## Rb7Li5Cd3Mn2Fe2S14 (space group Cm, #8)
r2SCAN+rVV10 results
volume per atom: 23.3 Å3/atom

## Mg6Bi3As (space group R-3)
HSE06 with spin-orbit coupling results
HSE06+SOC band gap: 0.37 eV
VB-edge spin splitting Δv from HSE06: 0.000 meV
VBM k-linear spin-splitting strength (HSE06+SOC): 0.00 eV Å
Rashba character of the spin texture around the valence band maximum in HSE06: 0.00 %
CB-edge spin splitting Δc from HSE06: 0.000 meV
CBM k-linear spin-splitting strength (HSE06+SOC): 0.00 eV Å

## BaP (space group P-62m)
hybrid DFT (HSE06) results
computed VBM–CBM gap: 1.28 eV

## PtTcO4 (space group I41md)
hybrid DFT (HSE06) results
computed VBM–CBM gap: 1.30 eV

## Ti3S4F (space group P-3c1, #165)
r2SCAN+rVV10 results
ρ: 3.56 g/cm3
energy above the convex hull of competing phases: 63 meV/atom
cohesion energy: 5.43 eV per atom
electronic DOS g(EF): 0.52 per eV per atom

## Ni4RhIn (space group P3m1, #156), double counting: fixed, bands: r2scan, kelvin: 600
r2SCAN+DMFT at 600 K with a fixed double counting results
smaller of the magnetic-ion shares of the valence and conduction band edge states in DMFT, taken as 0 when no gap exists or a wide band sets it: 0.00 %

## Nb2HgZn2Al2Si2 (space group Amm2, #38)
DFT (r2SCAN) results
net magnetization: 0.00 μ_B/atom

## Zr4TaB2 (space group Pmmn)
DFT (r2SCAN) results
ΔHf: -0.42 eV per atom

## PbY2ZrO6 (space group R3, #146)
DFT (r2SCAN) results
computed VBM–CBM gap: 3.42 eV

## YCoC (113) (space group P42/mmc, #131)
DFT-PBEsol results
surface energy: 2.02 J m⁻²

## YFeGeH (space group P4/nmm)
DFT (r2SCAN) results
ρ: 6.18 g/cm3
energy above the convex hull of competing phases: -18 meV/atom
cohesion energy: 4.38 eV per atom
electronic DOS g(EF): 0.07 per eV per atom

## Ti2VCoZnSi (space group P4/nmm)
DFT (r2SCAN) results
ΔHf: -0.42 eV per atom

## Sr3NiPt5 (space group R-3m, #166)
DFT (r2SCAN) results
remark: the magnetic order is undecided
maximum local moment m_max: 0.43 μ_B
magnetization: 0.04 T
magnitude of the spin polarization at the Fermi level: 10 %
ferromagnetic stabilization energy relative to the lowest competing magnetic order: 0.0 meV per magnetic atom

## BaSiBi (space group P1, #1)
DFT (r2SCAN) results
ρ: 5.54 g/cm3
energy above the convex hull of competing phases: 59 meV/atom
cohesion energy: 3.67 eV per atom
electronic DOS g(EF): 0.04 per eV per atom

## MoCr2Al8 (space group C2/m), (113) surface
DFT (r2SCAN) results
surface energy: 1.26 J m⁻²

## sodium stannate (space group C2/c, #15)
hybrid DFT (HSE06) results
net magnetization: 0.00 μ_B/atom

## MnF2 (space group Pbcn), (001) surface
r2SCAN+U results
surface energy: 0.65 J m⁻²

## Ni2OH2 (space group Cmm2)
r2SCAN+rVV10 results
remark: the magnetic order is undecided
maximum local moment m_max: 1.04 μ_B
magnetization: 0.44 T
magnitude of the spin polarization at the Fermi level: 74 %
ferromagnetic stabilization energy relative to the lowest competing magnetic order: 0.0 meV per magnetic atom

## Li2HfTeO6 (space group Pnn2), (011) surface
r2SCAN+rVV10 results
surface energy: 1.15 J m⁻²

## ScVMoO7 (space group R3m)
r2SCAN+rVV10 results
net magnetization: 0.00 μ_B/atom

## B2 FeCo
DFT (r2SCAN) results
elastic shear modulus: 118 GPa
Young's modulus: 297 GPa

## MnGa3As4 (space group I-42m)
DFT (r2SCAN) results
volume per atom: 23.0 Å3/atom

## TiFeBe4 (space group P-6m2)
DFT (r2SCAN) results
net magnetization: 0.00 μ_B/atom

## GaSb3O6 (space group P21/c, #14)
r2SCAN+rVV10 results
volume per atom: 14.6 Å3/atom

## yttrium oxide (space group I-42d, #122)
DD-r2SCANH with spin-orbit coupling results
bandgap difference (lowest direct − fundamental, DD-r2SCANH): 0.14 eV

## TiW2Fe (space group Fm-3m, #225)
DFT (r2SCAN) results
net magnetization: 0.31 μ_B/atom

## LiBe4H5(BH4)4 (space group P-4, #81)
DFT (r2SCAN) results
volume per atom: 10.7 Å3/atom

## beta-V2O5 (space group P21/m)
r2SCAN+rVV10, with faces that a learned potential relaxed and DFT didn't results
5 nm particle formation energy from slabs optimized with a machine learning potential rather than DFT: -2.448 eV per atom

## LaMn2SnBi5 (space group P4/mmm, #123)
r2SCAN+rVV10 results
volume per atom: 28.1 Å3/atom

## Rh5AuC4 (space group P-3, #147)
DFT (r2SCAN) results
volume per atom: 12.8 Å3/atom

## BeSc2SiN4 (space group P21), (101) surface
DFT (r2SCAN) results
surface energy: 1.63 J m⁻²

## Ba2Ni2O5 (space group Aea2)
r2SCAN+U results
ΔHf: -1.76 eV per atom